Simulation summary

2D heterostructure hafnium triselenide/GeBi<sub>2</sub>Te<sub>4</sub> by r²SCAN+rVV10 with HSE06 band edges → band offset CBM(HfSe<sub>3</sub>) − CBM(GeBi<sub>2</sub>Te<sub>4</sub>) 0.0511 eV